First-principles data

crystal	space group	case	functional	remark	result
NbOsTe4	Pmn21	r2SCAN structure, axes a < b < c	PBEsol	without dispersion, so weakly bound layers or chains may lie too far apart	ballistic conductance per unit area across the (001) plane 0.0611 ×10¹⁵ S/m²; ballistic conductance per unit area across the (100) plane 0.201 ×10¹⁵ S/m²; ballistic conductance per unit area across the (010) plane 0.0872 ×10¹⁵ S/m²; ballistic conductance per unit area across the (110) plane 0.194 ×10¹⁵ S/m²; ballistic conductance per unit area across the (101) plane 0.194 ×10¹⁵ S/m²; ballistic conductance per unit area across the (011) plane 0.0820 ×10¹⁵ S/m²
Ta(NH$_{3}$)F$_{2}$* → TaF$_{2}$* + NH$_{3}$* on the N-terminated ε-TaN(10$\bar{1}$1) surface	-	-	harmonic transition-state theory on optB88-vdW//rev-vdW-DF2	the same calculation in rev-vdW-DF2 missed its lab check on barriers; the barrier may be too low, as DFT didn't follow the whole path	lg(k$_{fwd}$/s⁻¹) at 200 °C 8.3; lg(k$_{fwd}$/s⁻¹) at 300 °C 9.0; lg(k$_{fwd}$/s⁻¹) at 400 °C 9.6; log10(k$_{rev}$/s⁻¹) at 300 °C, per site at unit coverages 4.7
CH adsorbed on Rh(111) precovered with 4.0 N per nm²	-	1.01 nm² cell	rev-vdW-DF2	-	adsorbate net charge from Bader charge analysis -0.24 e; adsorbate-induced work function change -0.18 eV; highest harmonic wavenumber of the adsorbate 2992 cm-1
hexagonal La2O3	P-3m1	vacancy of La, net spin 0 μB at charge -1 and 1 μB at charge -2, in a metastable form at charge -2	HSE06 + one-dimensional multiphonon theory	a lower electronic state was found; one charge is never the lowest (negative U); the carrier changes its orbital on the way; one vibration describes it poorly; the host also self-traps holes; other routes probably dominate; near or past the s-wave limit, so it only shows fast capture; such values missed their lab check badly, and real capture can be far faster	direct non-radiative multiphonon capture cross-section for holes at 300 K, defect initially in charge state -2 3.5e-15 cm²; direct non-radiative multiphonon capture cross-section for holes at 150 K, defect initially in charge state -2 2e-15 cm²; direct non-radiative multiphonon capture cross-section for holes at 450 K, defect initially in charge state -2 4.4e-15 cm²; direct multiphonon hole capture coefficient at 300 K for the defect in charge state -2 2.7e-08 cm³/s; activation energy of the hole capture cross section near 300 K for charge state -2 0.02 eV